Simulation summary

ordered Sn0.125Ge0.25Si0.625 [Pmm2, No. 25], biaxial ε∥ = -3.6%, (100) plane / DFT-LDA / lowest ω_opt(Γ) (< 0 if imaginary) 64.10 1/cm